Calculated properties

We ran vdW-DF-cx on a slab model of the (001) surface of PtCu₂ (thickness ≈ 11 Å, Ag substituted for the outermost Cu) (remark: doubtful) and found that its near-Fermi-level density of states (DOS, window half-width ≈ 0.2 eV) is 0.461 states/eV per atom.

We ran LDA on the (110) surface of CuInSn (space group F-43m) (17.8 Å film) (remark: doubtful) and found that its near-Fermi-level density of states (DOS, window half-width ≈ 0.2 eV) is 0.344 states/eV per atom.

When the (110) surface of FeAuSb4 (space group P2/m) (9.4 Å film) is calculated with WC, the near-Fermi-level density of states (DOS, window half-width ≈ 0.2 eV) is 0.451 states/eV per atom.

We ran GGA-PBEsol on the (001) facet of Ti₅NbRu₆ (space group Immm) (19.5 Å thick layer) and found that its near-Fermi-level density of states (DOS, window half-width ≈ 0.2 eV) is 0.528 states/eV per atom.

When CaZrIr₂ (space group P4/mmm) is calculated with HSE, the near-Fermi-level density of states (DOS, window half-width ≈ 0.2 eV) is 0.295 states/eV per atom and the mean Fermi velocity ⟨v_F⟩ is 7.132 10⁵ m/s.

We ran LDA on SrMgAu₂Ga₂ (space group P3̄m1) and found that its near-Fermi-level density of states (DOS, window half-width ≈ 0.2 eV) is 0.355 states/eV per atom.

When the (110) surface of Ag3Cu7 (space group P4mm) (3.9 Å film) is calculated with r2SCAN+SOC (remark: doubtful), the near-Fermi-level density of states (DOS, window half-width ≈ 0.2 eV) is 0.264 states/eV per atom.

We ran r²SCAN on the (100) facet of TiPtSi₂ (space group Pmn2₁) (10.0 Å thick layer) and found that its near-Fermi-level density of states (DOS, window half-width ≈ 0.2 eV) is 0.445 states/eV per atom.

We ran GGA-PBEsol on the (001) facet of Pd₈AuIn₂ (space group C2/m) (6.0 Å thick layer) and found that its near-Fermi-level density of states (DOS, window half-width ≈ 0.2 eV) is 0.784 states/eV per atom.

When the (100) facet of SrMg₂In₆ (space group Immm) (4.4 Å thick layer) is calculated with WC, the near-Fermi-level density of states (DOS, window half-width ≈ 0.2 eV) is 0.314 states/eV per atom.

When HfZr₂N (space group R3̄m) is calculated with r²SCAN, the near-Fermi-level density of states (DOS, window half-width ≈ 0.2 eV) is 0.893 states/eV per atom and the mean Fermi velocity ⟨v_F⟩ is 3.139 10⁵ m/s.

When the (100) surface of Hf4ZrC2N3 (space group C2/m) (14.0 Å film) is calculated with HSE, the near-Fermi-level density of states (DOS, window half-width ≈ 0.2 eV) is 0.183 states/eV per atom.

We ran TM on the (11-20) surface of CaLaPd4Ga2 (space group P-6m2) (4.4 Å film) and found that its near-Fermi-level density of states (DOS, window half-width ≈ 0.2 eV) is 0.592 states/eV per atom.

When the (001) facet of NpS (space group Fm3̄m) (13.5 Å thick layer) is calculated with GGA-PBEsol, the near-Fermi-level density of states (DOS, window half-width ≈ 0.2 eV) is 3.292 states/eV per atom, the spin polarisation in the vicinity of the Fermi level is 84.78 % and the maximum local spin moment is 3.432 μB.

When the (010) facet of ZrTaC₂ (space group Pmmn) (9.1 Å thick layer) is calculated with BLYP, the near-Fermi-level density of states (DOS, window half-width ≈ 0.2 eV) is 0.208 states/eV per atom.

We ran LDA on the (110) facet of Mg₄Sc₃Ag (space group P4/mmm) (7.4 Å thick layer) and found that its near-Fermi-level density of states (DOS, window half-width ≈ 0.2 eV) is 1.224 states/eV per atom.

We ran LDA (VWN) on the (101) facet of Rh₂CoAl₃ (space group P4/mmm) (11.1 Å thick layer) and found that its near-Fermi-level density of states (DOS, window half-width ≈ 0.2 eV) is 0.367 states/eV per atom and its maximum local spin moment is 0.000 μB.

We ran GGA-PBEsol on the (100) surface of BaCuAlSi2 (space group I-4m2) (4.3 Å film) and found that its near-Fermi-level density of states (DOS, window half-width ≈ 0.2 eV) is 0.536 states/eV per atom.

When W₅Mo (space group C2/m) is calculated with GGA-PBEsol, the near-Fermi-level density of states (DOS, window half-width ≈ 0.2 eV) is 0.490 states/eV per atom.

We ran r2SCAN+SOC on the (112̄0) facet of TaWMo₄Al₂ (space group R3̄m) (11.1 Å thick layer) (remark: doubtful) and found that its near-Fermi-level density of states (DOS, window half-width ≈ 0.2 eV) is 0.919 states/eV per atom.

When the (110) surface of Heusler ZrNi2Ga (space group Fm-3m) (6.4 Å film) is calculated with GGA-PBEsol (remark: doubtful), the near-Fermi-level density of states (DOS, window half-width ≈ 0.2 eV) is 0.547 states/eV per atom.

We ran optB88-vdW on the (101̄0) facet of La₆AlSb₂ (space group P6̄2m) (7.3 Å thick layer) and found that its near-Fermi-level density of states (DOS, window half-width ≈ 0.2 eV) is 1.719 states/eV per atom.

We ran r²SCAN on the (110) surface of MoRh3Zn2 (space group P4/mmm) (8.0 Å film) and found that its near-Fermi-level density of states (DOS, window half-width ≈ 0.2 eV) is 0.574 states/eV per atom.

We ran HISS on the (110) facet of Ti₅WCo₄ (space group P4/mmm) (8.5 Å thick layer) and found that its near-Fermi-level density of states (DOS, window half-width ≈ 0.2 eV) is 0.505 states/eV per atom.

When Hf2NiCu3Al2 (space group P3m1) is calculated with HSE, the near-Fermi-level density of states (DOS, window half-width ≈ 0.2 eV) is 0.274 states/eV per atom.

We ran vdW-DF-C09 on a (100) film of NiAu2In (about 8 Å thick ({110} on the underlying tetragonal axes), with Sn for the outermost In) (remark: doubtful) and found that its near-Fermi-level density of states (DOS, window half-width ≈ 0.2 eV) is 0.481 states/eV per atom.

When a slab model of the (110) surface of MoIr (~10 Å thick ({100} of the parent cubic lattice), outermost Ir replaced by Rh) is calculated with HSE, the near-Fermi-level density of states (DOS, window half-width ≈ 0.2 eV) is 0.653 states/eV per atom.

We ran r²SCAN on the (100) facet of PdIn (space group C2/m) (6.6 Å thick layer) (remark: doubtful) and found that its near-Fermi-level density of states (DOS, window half-width ≈ 0.2 eV) is 0.346 states/eV per atom.

We ran r²SCAN on HfMn₂P₂ (space group I4/mmm) and found that its near-Fermi-level density of states (DOS, window half-width ≈ 0.2 eV) is 0.646 states/eV per atom.

When the (100) surface of YScSb (space group P4/nmm) (10.7 Å film) is calculated with MS-PBEl, the near-Fermi-level density of states (DOS, window half-width ≈ 0.2 eV) is 1.083 states/eV per atom.

We ran GGA-PBEsol on MgCo₂B₂ (space group I4/mmm) and found that its near-Fermi-level density of states (DOS, window half-width ≈ 0.2 eV) is 0.296 states/eV per atom.

We ran r2SCAN+rVV10 on the (101) facet of Co₅CuGa₄ (space group P4/mmm) (11.1 Å thick layer) and found that its near-Fermi-level density of states (DOS, window half-width ≈ 0.2 eV) is 0.583 states/eV per atom, its spin polarisation in the vicinity of the Fermi level is -14.40 % and its maximum local spin moment is 1.939 μB.